DFT results

According to HSE06+rVV10 on r²SCAN+rVV10 geometries, a single Ca atom adsorbed on a free-standing 1H-MoS$_2$ monolayer containing one substitutional Nb at one Mo site (remark: the same calculation in r2SCAN+rVV10 missed its lab check) has an adsorption energy at the most stable site, relative to the isolated atom (positive = bound) of 3.51 eV, a relative energy of the permeation transition state (reference: isolated atom) of 4.11 eV, an energy relative to an adatom on the pristine sheet at its deepest site of -1.96 eV and an energy at the top of the pass-through path measured from the adatom state on the pristine monolayer of 5.65 eV.
At the ωB97M-V//ωB97X-D3(BJ) level, the insertion RuOF$_4$(g) + SiF$_2$(g) → RuO(SiF$_3$)F$_3$(g) (remark: this method missed its lab check on transition metals' reaction enthalpies; a species has a lower, rearranged form) shows a 298 K reaction enthalpy of -352.1 kJ mol⁻¹, a Gibbs free energy of reaction at 100 °C and 1 bar of -294.0 kJ mol⁻¹, a Gibbs free energy of reaction at 200 °C and 1 bar of -277.7 kJ mol⁻¹, a Gibbs free energy of reaction at 300 °C and 1 bar of -261.5 kJ mol⁻¹ and a Gibbs free energy of reaction at 400 °C and 1 bar of -245.3 kJ mol⁻¹.
According to r²SCAN+rVV10, wurtzite ZnO with Li on 8.33% of the cation sites and B on 8.33% of the cation sites (stress-free, one quasi-random Zn40Li4B4O48 cell, uniform polarization reversal through the layered hexagonal structure) (remark: this method missed its lab check; real films switch at far lower fields) has an E$_c$ (intrinsic, max. path slope, forward) of 15.8 MV/cm and an intrinsic coercive field from the maximum slope of the switching path, backward of 22.8 MV/cm.
At the RPBE on r²SCAN geometries level, one impact of a neutral 25 eV Ar atom on Si(111)-H (one H per top Si atom) with F substituted for H at 7.8 nm⁻² (incident at 0° to the surface normal, trajectory 1.72 Å from F (height 1.6 Å above the top) and 1.72 Å from a top-level Si, 0 K slab) (remark: not checked against measurements; the slab is thin for this impact; one trajectory, not a mean) shows an E$_{final}$ − E$_{initial}$ (relaxed slab + outgoing species at rest vs. untouched slab + free projectile) of 6.90 eV.
At the dielectric-dependent r²SCAN hybrid on r²SCAN geometries level, Zn on Ga's site at the threading screw (c-type) dislocation in GaN (space group P63mc) (Burgers vector [0001], line along [0001], lowest core structure found, one defect per 10.4 Å of line) (remark: the same calculation in r2SCAN missed its lab check in Si) shows an E$_b$ to the dislocation (E$_b$ > 0 attractive), E$_F$ at midgap, q$_{core}$ = +1, q$_{bulk}$ = -1 of 1.06 eV.
At the HSE06 level, interstitial O near the interface of Hf$_{0.5}$Zr$_{0.5}$O$_2$/SiO$_2$ on Si(001) (0.1 Å into the Si from interface 4 (lower Si(001) face against SiO$_2$), q=0 bonding 2 Si, q=-2 bonding 2 Si) (remark: one site in one model; the defect moves or rebonds away from this site) shows an integrated spin density in charge state -1 of 1 μ_B, a shortest bond distance from the O atom, to a neighbouring Si, charge state -1 of 1.609 Å, an IAO atomic charge of O for the defect in charge state -1 of -0.92 e and a Hirshfeld spin moment of the Si atom carrying the most spin, charge state -1 of 0.46 μ_B.
At the PBE0-D3(BJ)/SMD//B3LYP-D4 level, the aqueous oxidation of the Si-H bond of Si-H at a corner of a ten-atom cage cut from silicon and capped with H, as on a (111) face (a cluster model of silicon) by H2O2 with HF (3 more explicit waters, c(etchant) = 1 mol/L, etchant preassembled, oxidation in one step) (remark: this method missed its lab check) shows a ΔG of the reactant complex vs. separated reactants (25 °C) of 27.9 kJ mol⁻¹, a ΔG‡ vs separated reactants (Si–O and H–O formation, Si–H and O–O cleavage, transfer of 4 H, 25 °C) of 131.4 kJ mol⁻¹ and a ΔG(separated reactants → product complex) at 25 °C of -384.1 kJ mol⁻¹.
According to r²SCAN+rVV10, a neutral Cd atom on Ga's site in clean GaAs(111)B(2×2) slab (A = 1.66 nm² per surface cell) has an average Cd–host bond length for Cd in the second atomic layer of 2.63 Å, a mean length of the Cd atom's bonds to the host in the fourth atomic layer of 2.59 Å and a mean Cd-host bond distance (Cd in the 6th atomic layer) of 2.57 Å.
At the r²SCAN+rVV10 on r²SCAN geometries level, an extra Pt atom in amorphous Si2N2O (charge 0, mean over cells' lowest sites) (remark: not checked against measurements; a learned potential made the glass; the guest binds to a flaw of the glass in some cells) shows a solution energy relative to bulk Pt of 1.36 eV and a dissolution energy with respect to a free Pt atom of -4.75 eV.
At the DD-PBE0 on HSE06 geometries level, a defect pair of substitutional Hf on the Al site and an Al monovacancy (Hf$_\text{Al}$–V$_\text{Al}$) in corundum (aluminum(III) oxide) (charge -3, spin 1/2, about C1 symmetry, nucleus: Al with 6 O at 1.86 to 1.95 Å, part of the defect, 3.58 Å from the atom with the most spin) (remark: the sign means little, as η is near 1) shows a ²⁷Al C$_Q$ of 5.19 MHz.
According to r²SCAN on r²SCAN+rVV10 geometries, a surface Al atom (bonded to 3 N, and to Cl of the adsorbate; 1.9 Å below the adsorbate-free surface's top heavy atom) beside reacted SiH2Cl2 (split into ClH2Si (on Al and F) and Cl (on Al)) on (0001) surface of AlN with three fluorine atoms for every four outermost aluminum atoms (adsorbed at a surface density of 1.00 × 10¹⁴ per cm²) (remark: the slab has an unscreened polarization field; other products may be lower) has a net Bader charge of the aluminum atom in the ground state of 2.39 e and a QTAIM charge of Al in the presence of the core hole, including the hole's charge of 2.61 e.
According to r2SCAN, an O atom (bonded to 2 Ga and 1 Zn; 2.79 Å from the defect) (the lower in shift of 2 such) at an O vacancy with one H 3.9 Å away (charge -1; as H on metal; the missing O was bonded to 3 Ga; the metals nearest to the vacant site are Ga at 1.3 Å, Ga at 1.5 Å, Zn at 1.8 Å, Zn at 3.2 Å and Zn at 3.3 Å) in amorphous gallium zinc oxide with an atomic Ga:Zn ratio of 1:1 (remark: not checked against measurements; a learned potential made the glass; metals trap two of the electrons; without the cell's charged background, about 0.2 eV higher per unit of positive charge; with the core hole its sign may differ) has an initial-state ΔBE(O 1s) vs. the O mean in the defect-free film of -0.25 eV and a ΔE$_B$(O 1s, initial state) with respect to the same site in the defect-free cell of -0.19 eV.
According to r2SCAN, P on Ge's site next to a vacancy of Ge in α-quartz GeO2 (space group P3121) (charge -1, C1 symmetry, atom: the defect's O, with 1 O and 1 Ge as neighbours) (remark: further local modes may be missing) has a largest eigenvalue of the on-site force-constant matrix (all other atoms held fixed) of 27.6 eV/Å², an intermediate principal value of the onsite force-constant tensor Φ$_{ii}$ (all other atoms clamped) of 17.6 eV/Å² and an on-site IFC (softest axis, other atoms fixed) of 1.91 eV/Å².
At the PBEsol on r²SCAN geometries level, Ge on Al's site in AuAl2 (space group Fm-3m) (rich limits set by the pure elements or spontaneous vacancies, ignoring other compounds) (remark: not checked against measurements) shows a Ge impurity formation energy in the Au-rich limit, referenced to bulk Ge of 0.14 eV and a Ge impurity formation energy in the Al-rich limit, referenced to bulk Ge of 0.82 eV.
According to one-shot HSE06 on r²SCAN+rVV10 orbitals and geometries, an isolated (10$\bar{1}$1)-oriented La$_2$O$_3$ film with 6 cation layers, taken from the hexagonal P-3m1 structure (indexed with a = 3.9 Å, b = 3.9 Å, c = 6.1 Å, (2×1) slab, each surface with 3 adsorbed HF per 55 Å²) (remark: this method missed its lab check; sensitive to the arrangement of H; the k-mesh can miss a band edge) has a mean bulk-based ionization potential (IP) of the top and bottom surfaces of 6.96 eV.
At the LAK on r²SCAN geometries level, an O atom (bonded to 2 In and 1 Zn; 3.63 Å from the defect) at an O vacancy holding one H (charge -1; as H on metal; the missing O was bonded to 3 In; nearest metals In at 1.7 Å, In at 2.3 Å, In at 2.5 Å, In at 3.0 Å and In at 3.0 Å) in amorphous In-Zn oxide (In:Zn = 2:1) (remark: such values missed their lab check; a learned potential made the glass; the structure isn't a minimum in HSE06; it may ionize in a larger cell; metals trap two of the electrons, and in HSE06 such forms are almost never as stable as charge +1) shows an oxygen-17 quadrupolar coupling C_Q of 5.41 MHz.